## amorphous HfO2 with 6.7 OH per nm², F atom (bonded to Si; accepting an H bond from O; one of 2 alike) of intact adsorbed SiF4, coverage 0.84 per nm²
r2SCAN ΔSCF on r2SCAN+rVV10 geometries results
remark: not checked against measurements; one small patch, and a learned potential made the glass
F 1s binding energy minus that of F bonded to Si in gaseous SiF4: -4.65 eV
initial-state part of BE(F 1s) − BE(1s of Si-bonded F in SiF4 gas): -2.90 eV
final-state contribution to the F 1s core-level shift relative to F bonded to Si in gas-phase SiF4: -1.75 eV

## free-standing (111) slab of polar orthorhombic (Pca21) ZrO2 with 5 cation layers, polar c axis, 1 O replaced by N on the positive surface and as many H⁺ adsorbed on the negative surface per 46 Å² cell
one-shot HSE06 on r2SCAN+rVV10 orbitals and geometries results
remark: not checked against measurements; sensitive to the arrangement of H
ionization energy shift with respect to the bare film (referenced to the bulk band edge, average of both faces): -0.80 eV